DFT results

Within r2SCAN, the (110) face of CsPSSe2 (space group Immm) (5.7-Å-thick slab) is found to have a CBM depth below vacuum of 3.19 eV. Within r²SCAN+D3(BJ)-ATM, Ir substituting for Cd in Cd2SnO4 (space group Pbam) (1 in 8) is found to have an energy of substitution of 4.16 eV. Within r2SCAN, the (001) face of Ge2IrMo2Ni (space group P-4m2) (6.3-Å-thick slab) is found to have a surface energy γ of 1.42 J/m². MgO4SnZn (space group Imma) was studied in rigid-ion Morse (force field), where its incompressibility equals 146 GPa. Within PBEsol, a neutral N vacancy defect (VN) (next to 3 Ge and 1 Si) in Ge3HfN8Si2 (space group R3m) (28-atom supercell, elemental reference states) is found to have a ΔEf of 3.51 eV. A 2D form of ordered MoSSe0.5Te0.5 (space group Pm) (1 monolayer) was studied in r2SCAN (remark: doubtful), where its ionization potential (IP) equals 5.25 eV. A Sc-on-Ba substitution (ScBa) (12-fold site) in Ba3Nb2O9Sr (space group P-3m1) (1/9 substitution) was studied in mBEEF, where its total magnetic moment per cell equals 1 μ_B and its maximum local spin moment equals 0.131 μ_B. A Nb-on-Zr substitution (NbZr) (11-fold site) in Hf2Zr7 (space group P-62m) (1/21 substitution) was studied in r2SCAN, where its cell parameter a equals 8.720 angstrom, its unit cell dimension c equals 3.129 angstrom, its average bond length at the dopant site (11 nearest neighbors) equals 3.118 angstrom and its relative change in volume per atom equals -0.914 %. Within r2SCAN, the (110) face of double perovskite Ba2MoO6Y (8.8-Å-thick slab) is found to have a calculated bandgap energy of 0.00 eV. A neutral La vacancy defect (VLa) in LaRhSi3 (space group I4mm) (25-atom supercell, elemental reference states) was studied in SevenNet-l3i5 (machine-learned potential), where its ΔEf equals 3.69 eV. The (100) face of ordered Mg0.2Zn0.8Se0.8Te0.2 (space group Imm2) (8.2-Å-thick slab) was studied in PBEsol, where its CBM depth below vacuum equals 3.76 eV. Mg2ZnCd3SeSTe4 (space group Cm) was studied in HSE06, where its calculated bandgap energy equals 1.91 eV.